| Formula | Symmetry | Method | Softest optical mode frequency at q = 0 (negative if unstable) [cm^-1] | Electron-phonon mass enhancement parameter λ | 300 K electron mean free path [nm] |
|---|---|---|---|---|---|
| Mo2SiGe | Amm2 | PBEsol | 141.1 | 0.302 | 6.561 |